{"formula": "trigonal Ga2Rh2YMg", "sg": "P-3m1, #164", "xc": "hybrid DFT (HSE06)", "c33 [GPa]": 136.1, "c44 [GPa]": 60.42, "Poisson's ratio (Voigt–Reuss–Hill average)": 0.279, "longitudinal wave velocity of the polycrystalline aggregate [km/s]": 5.002, "polycrystalline transverse sound velocity [km/s]": 2.769, "elastic Debye temperature θD [K]": 353.3}
{"formula": "cubic ordered Cs0.5Rb0.5VN2", "sg": "F-43m, #216", "case": "-1.2% (001) biaxial strain", "xc": "hybrid DFT (HSE06)", "cell volume per atom [Å3/atom]": 17}
{"formula": "triclinic C2H7N3O2", "sg": "P-1, #2", "xc": "rVV10", "lowest Γ-point phonon frequency excluding acoustic modes (imaginary reported as negative) [cm^-1]": 68.56}
{"formula": "cubic AlPtW6", "sg": "Pm-3, #200", "xc": "DFT-PBEsol", "bulk modulus B [GPa]": 300}